Q: What does r²SCAN give for YRuRhGe2 [#119]?
A: The per-atom electron population of the occupied Ge(4s) states is 1.3, the Ge 4s-band center vs. EF (occupied states) is -9.58 eV, the per-atom electron population of the occupied Ge(4p) states is 2.8 and the Ge 4p-band center vs. EF (occupied states) is -3.81 eV.

Q: What does r²SCAN give for ScNi6P4 [#187]?
A: The formation energy is -0.7 eV/atom.

Q: What does r²SCAN give for ScPd5In4 [#123]?
A: The per-atom electron population of the occupied In(5p) states is 2.1 and the In 5p-band center vs. EF (occupied states) is -3.78 eV.

Q: What does r²SCAN give for SrCu(CO3)2 [#2]?
A: The effective density of states for holes at T = 300 K is 1.9e+20 cm^-3, the separation of the two highest valence bands in the VBM spin channel is 0.58 eV and the energy spacing ΔE between the α- and β-spin valence-band tops is 0.10 eV.

Task: estimate the r²SCAN result for GdMg3 [Fm-3m].
Answer: C11 61.9 GPa, C12 31.1 GPa and C44 44.3 GPa

Q: What does r²SCAN give for CuAsTeO6 [#163]?
A: The atomic volume is 11 Å^3/atom.

Q: What does r²SCAN give for Na2SrPaF8 [I-4m2]?
A: The saturation magnetization is 0.067 T.

Q: What does r²SCAN give for BaPt6Si4 [#1]?
A: The ρ × λ (worst axis) is 40.2 ×10⁻¹⁶ Ω m².